Calculated properties

GGA-PBEsol gives a two-dimensional crystal of VYS6 (isotropic in-plane strain of +4.8%) (remark: doubtful) a work function φ of 6.11 eV. GGA-PBEsol predicts that a two-dimensional crystal of CuCa2O2Br2 has a work function φ of 5.54 eV. optB88-vdW predicts that a two-dimensional crystal of Ti3S5Se (remark: doubtful) has a work function φ of 5.76 eV. vdW-DF2 predicts that a two-dimensional crystal of TaHfTe4 (isotropic in-plane strain of +3%) has a work function φ of 4.74 eV. PW91 predicts that a sheet of Mo3Se4 has a work function φ of 4.78 eV. r2SCAN+D3(BJ) predicts that a sheet of Ge2P2Te (+2.4% biaxial strain in its plane) has a work function φ of 5.11 eV. DFT-LDA gives a two-dimensional crystal of Ta3S5Te (isotropic in-plane strain of +4%) (remark: doubtful) a work function φ of 5.42 eV. GGA-PBE gives a two-dimensional crystal of SnTiS3Se (isotropic in-plane strain of +1%) (remark: doubtful) a work function φ of 6.12 eV. GGA-PBEsol gives a sheet of HfZrSe2Te2 (+1.5% biaxial strain in its plane) a work function φ of 4.88 eV. HSE predicts that a sheet of PdBr2 (remark: doubtful: this k-mesh is coarse for a metal) has a work function φ of 5.76 eV. GGA-PBEsol gives a sheet of ZrSnSe4 (+1% uniaxial strain in its plane, at right angles to a shortest lattice vector) a work function φ of 5.83 eV. GGA-PBEsol predicts that a two-dimensional crystal of WTe2 (isotropic in-plane strain of +2%) has a work function φ of 4.56 eV. GGA-PBE predicts that a sheet of Nb2S3Te (remark: doubtful) has a work function φ of 5.15 eV. r²SCAN gives a two-dimensional crystal of TaHf3S3Se5 (isotropic in-plane strain of +2%) a work function φ of 5.04 eV. r²SCAN gives a two-dimensional crystal of HfSiTe a work function φ of 4.74 eV. GGA-PBEsol gives a two-dimensional crystal of ReMoS4 (isotropic in-plane strain of +1.5%) a work function φ of 4.46 eV.